Computed values

amorphous HfO2 with 6.7 F per nm², reaction Hf(NMe2)4 → Hf(NMe2)3* + NMe2* (Hf(NMe2)4 = tetrakis(dimethylamido)hafnium), 1.19 nm² cell by HSE06-D3(BJ)//r²SCAN+rVV10 (remark: r2SCAN+rVV10 missed its lab check on barriers; a lower path may exist; one patch of a glass that a learned potential made; the saddle may be that of another motion; the slab has a lower form) => activation barrier from the adsorbed state 1.32 eV, ΔE_TS (vs. separated reactants) -1.61 eV